* GaAl2PN2 (space group P3m1): LDA formation energy -0.94 eV per atom
* C2 Sc2 Ti1 (space group C2/c): HSE06 formation energy -0.75 eV per atom
* B7 P1 Sb6 (space group I-4m2): r2SCAN+SOC formation energy 0.27 eV per atom
* Ga2 In2 N5 Sc1 (space group R3m): r2SCAN+D3(BJ) formation energy -0.63 eV per atom
* Ge1 Pt3 Ru3 Si2 (space group P-62m): r2SCAN+SOC formation energy -0.30 eV per atom
* Pb4 Se4 Sn1 Te1 (space group R3m): LDA formation energy -0.46 eV per atom
* RbAg3TeSe (space group P3m1): r2SCAN formation energy -0.46 eV per atom
* Cu3 Fe2 (space group I4/mmm): PBEsol formation energy 0.13 eV per atom
* VCuAl2 (space group P4/mmm): SCAN formation energy -0.33 eV per atom
* Ga1 Nb2 Sb3 (space group P-4m2): r2SCAN formation energy -0.32 eV per atom
* Ta1 V5 W2 (space group I4/mmm): HSE06 formation energy -0.02 eV per atom
* Au2 Cu1 In2 Pd1 (space group C2): PBEsol formation energy -0.20 eV per atom
* Ba4 O1 P2 (space group Cmce): HSE06 formation energy -1.57 eV per atom
* Nb4 Pt1 (space group I4/m): PET-OMat-S (machine-learned potential) formation energy -0.24 eV per atom
* Pt3 Zn1 (space group P4/mmm): BEEF-vdW formation energy -0.27 eV per atom
* Ir3 Si1 (space group I4/mcm): WC formation energy -0.38 eV per atom [lab value: formation enthalpy = -36.7 kcal/mol (298 K)]
* Al3 Co1 Ni2 Zr3 (space group P-62m): BEEF-vdW formation energy -0.61 eV per atom
* Cl5 Fr2 Nb1 Se1 (space group I4mm): r2SCAN+D3(BJ)-ATM (remark: doubtful: it includes the strain energy of another functional's geometry) formation energy -1.85 eV per atom
* N2 Ta1 V1 (space group Cmc21): PBEsol formation energy -1.33 eV per atom
* AgZn2BO4 (space group I-42m): RPA@r2SCAN formation energy -1.69 eV per atom
* BaSrCa2Ni4Si4 (space group I4mm): OFR2 formation energy -0.53 eV per atom
* C4 Hf1 Nb2 Ta1 (space group P3m1): PBEsol formation energy -0.18 eV per atom
* Pb6 S7 Sn1 (space group R-3m): PBEsol formation energy -0.55 eV per atom
* Ba3 Ge1 S5 (space group P-43m): mBEEF formation energy -1.79 eV per atom